According to DD-PBE0 on HSE06 geometries, technetium at an interstitial site in diamond cubic Si (Fd-3m, No. 227) (charge -1, spin 1, about Td symmetry, nucleus: Tc with 10 Si at 2.44 to 2.72 Å, part of the defect and with the most spin) (remark: sensitive to the k-mesh) has a N↑ − N↓ in the atom's Voronoi cell of 0.724 electrons.